the CH3NC(CH3)NCH adsorbate on Ir(111) was studied in rev-vdW-DF2 (remark: this method missed its lab check), where its formation energy (against CH4(g), NH3(g) and H2(g)) equals 3.44 eV.
Within r2SCAN+rVV10, MeSH adsorbed on hydroxylated anatase TiO2(001), with 4.7 terminal OH per nm² (associative (non-dissociative) adsorption at 0.78 nm⁻²) (remark: the real surface's reconstruction is left out) is found to have a deformation energy of the surface of 0.34 eV, a deformation energy of the adsorbate of 0.01 eV, an interaction energy of the deformed adsorbate and surface of -0.95 eV, a nonlocal dispersion term of the adsorption energy of -0.24 eV, a zero-point energy change on adsorption of 0.06 eV and a highest harmonic wavenumber of the adsorbate of 3157 cm-1.
An O atom (bonded to 3 In and 1 Zn; to 3 In without the defect; 3.38 Å from the defect) at interstitial H (charge -1; as a hydroxyl; nearest metals In at 2.6 Å, Ga at 2.7 Å, In at 2.8 Å, In at 2.9 Å and In at 2.9 Å) in amorphous indium gallium zinc oxide with an atomic ratio of In:Ga:Zn = 2:2:1 was studied in DFT (r2SCAN) (remark: such values missed their lab check; a learned potential made the glass; the structure isn't a minimum in HSE06; metals trap two of the electrons, and in HSE06 such forms are almost never as stable as charge +1; includes a lasting rearrangement of the glass), where its quadrupole coupling C_Q of ¹⁷O equals -2.51 MHz and its field-gradient asymmetry η equals 0.66.
A surface Al atom (bonded to 3 N and 2 F; 1.7 Å below the adsorbate-free surface's top heavy atom) beside reacted SiCl4 (split into Cl3Si (on F) and Cl (on Al)) on AlN(0001), with three F for every four top Al atoms (coverage 1.00 per nm²) was studied in HSE06 ΔSCF on r2SCAN+rVV10 geometries (remark: its lab check passed, but had no case like this; the slab has an unscreened polarization field; the slab's own field lowers the top's lines by roughly 0.55 eV against the substrate's; its calibration, in a metal, may not carry over; other products may be lower), where its core-level Al 2p3/2 binding energy (from the vacuum level of the adsorbate-free surface, calibrated to one measured line) equals 80.99 eV.
Within DFT (r2SCAN), an O atom (bonded to 1 In and 2 Ga; 3.31 Å from the defect) at an O vacancy holding two H (charge +2; as one H on metal and a hydroxyl; the missing O was bonded to 3 Zn; nearest metals Zn at 1.8 Å, Zn at 2.2 Å, Zn at 2.5 Å, Zn at 3.2 Å and In at 3.7 Å) in amorphous InGaZnO4 (cooled at 270 K/ps) (remark: not checked against measurements; a learned potential made the glass; without the cell's charged background, about 0.2 eV higher per unit of positive charge; with the core hole its sign may differ) is found to have an initial-state O 1s binding-energy shift (relative to its element's mean in the defect-free film) of -0.52 eV and an initial-state O 1s binding-energy shift (relative to the same atom without the defect) of -0.04 eV.
the CH3C(C)CHC(CH3)CHO adsorbate on Ru(0001) was studied in rev-vdW-DF2 (remark: this method missed its lab check), where its formation energy (against CH4(g), H2O(g) and H2(g)) equals 5.03 eV.
Potassium substituting for zinc in ZnO (charge -1) was studied in DFT (r2SCAN) (remark: such values missed their lab check), where its initial-state O 1s binding-energy shift from the perfect crystal (mean over 3 atoms 2.4 Å from the defect's centre) equals -1.36 eV, its initial-state O 1s binding-energy shift from the perfect crystal (one atom 2.5 Å from the defect's centre) equals -1.20 eV, its initial-state O 1s binding-energy shift from the perfect crystal (one atom 3.3 Å from the defect's centre) equals -0.21 eV and its initial-state O 1s binding-energy shift from the perfect crystal (mean over 3 atoms 5.0 Å from the defect's centre) equals -0.47 eV.
Within CCSD(T)//ωB97X-D3(BJ), gaseous C2F4 (name: tetrafluoroethylene) is found to have a vertical ionization energy of 10.64 eV and an adiabatic ionization energy of 10.04 eV.
Within hybrid DFT (HSE06), self-trapped holes (a peroxide at charge +2) in amorphous Ga-Zn oxide (Ga:Zn = 1:5) (on atoms within a few Å of an O site at the top of the valence band, originally bonded to Zn at 1.91 Å, Zn at 1.92 Å, Zn at 2.06 Å, Zn at 2.08 Å) (remark: a learned potential made the glass; not checked against measurements, and a related check on crystals missed; one site in one model) is found to have a transition level below conduction band (+2/0) of 2.12 eV and a transition level above valence band (+2/0) of 0.40 eV.
Within HSE06 on r2SCAN geometries, an O atom (bonded to 3 In and 1 Zn; 2.49 Å from the defect) at interstitial H (charge -1; as a hydroxyl; nearest metals Zn at 2.3 Å, In at 2.5 Å, In at 2.6 Å, In at 2.8 Å and In at 2.8 Å) in amorphous In-Zn mixed oxide with a molar In-to-Zn ratio of 1:1 (remark: such values missed their lab check; a learned potential made the glass; metals trap two of the electrons, and in HSE06 such forms are almost never as stable as charge +1; includes a lasting rearrangement of the glass) is found to have a quadrupole coupling C_Q of ¹⁷O of -1.58 MHz.
Within PBE0-D3(BJ)//ωB97X-D3(BJ), the product complex of the gas-phase reaction RuCp2 + Si(NH2)4 → Ru(NHSi(NH2)3)Cp + CpH (singlet; second reactant: a molecular model of an amino group; surface modeled: silicon nitride) (remark: not checked against measurements) is found to have an enthalpy at 298 K relative to the separated reactants of 148.9 kJ/mol.
gaseous Ni(OAc)2⁻ (doublet, anion of: bis(acetato)nickel) was studied in ωB97X-D3(BJ), where its Hirshfeld charge on the Ni atom equals 0.06 e, its Hirshfeld charge on each acetato ligand equals -0.53 e, its Hirshfeld spin population on the Ni atom equals 0.93 and its Hirshfeld spin population on each acetato ligand equals 0.04.